CaCuSi (space group P6₃/mmc, no. 194) was studied in linear response in PBEsol, where its electron-phonon coupling constant equals 0.46.

La₄Th (space group R3̄m, no. 166) was studied in linear response in PBEsol, where its electron-phonon coupling constant equals 1.20.

NaRe₂O₆ (space group Fm3̄m, no. 225) was studied in linear response in r2SCAN, where its electron-phonon coupling constant equals 0.20.

Within linear response in PBEsol, Zr₄CuSi (space group I422, no. 97) is found to have an electron-phonon coupling constant of 0.56.

Within linear response in PBEsol, LaRhBi (space group F4̄3m, no. 216) is found to have an electron-phonon coupling constant of 2.09.

Ba₂CuZn (space group R3m, no. 160) was studied in linear response in PBEsol, where its electron-phonon coupling constant equals 0.42.

Within linear response in PBEsol, Ni3InSnS2 (space group R-3m) is found to have an electron-phonon coupling constant of 0.31.

Within linear response in PBEsol, CaOs₂Si₂ (space group I4/mmm, no. 139) is found to have an electron-phonon coupling constant of 0.26.